First-principles data

| Compound | Space group | Functional | Density of states N(E) averaged over approximately EF ± 0.2 eV [states/eV per atom] |
|---|---|---|---|
| HfSiTi | P4/nmm, no. 129 | N12 | 0.843 |